SevenNet-0 (machine-learned potential) run on AgCu3V6 (Amm2), -2% equibiaxial strain in (100) (remark: doubtful: it relaxed to a cell whose proportions differ from the given one's by over 8%) finished: E_strained − E_unstrained = 8.342 meV per atom, direction-averaged in-plane stress σ_ip (positive for tension) = -5.127 GPa
r²SCAN+D3(BJ) run on 18R-tin(IV) selenide, under 2 GPa pressure finished: computed energy band gap = 0.69 eV; vs measured: SnSe2 (P-3m1) at ambient pressure: band gap = 1.02 eV
HSE06+D3 run on GaSCl (Amm2), +1.5% biaxial strain in the (001) plane finished: lattice parameter along the a axis = 3.639 Å, lattice constant b = 7.221 Å, c = 6.593 Å, calculated density = 2.631 g cm⁻³, mean nearest-neighbor separation = 2.147 Å, minimum first-shell distance around Cl = 2.124 Å
DFT-HSE06 run on scheelite-type barium tungstate finished: computed minimum direct band gap = 6.379 eV, harmonic average of the effective mass of holes over crystal directions = 3.110 mₑ